[PBEsol] YIr2Si2 in I4/mmm: ρ(300 K) = 17.7 uOhm cm
[r²SCAN] IrCuAl2 in P4/mmm: ρ(300 K) = 10.4 uOhm cm
[PBEsol] PtRh in I41/amd: ρ(300 K) = 7.6 uOhm cm
[PBEsol] NaCl-type GaTe: ρ(300 K) = 12.9 uOhm cm
[PBEsol] A15 Mo3Al in Pm-3n, at the lattice parameters of Mo3Si: ρ(300 K) = 16.3 uOhm cm; vs measured: unstrained Mo3Al (Pm-3n): resistivity 45.9 μΩ cm (293 K)
[PBEsol] L12 YPt3 in Pm-3m: ρ(300 K) = 14.2 uOhm cm
[PBEsol] trigonal AgCuGe2 in P-3m1: ρ(300 K) = 15.9 uOhm cm
[PBEsol] cubic Ta3HfC4 in Pm-3m, at the lattice parameters of Ta3TiC4: ρ(300 K) = 12.9 uOhm cm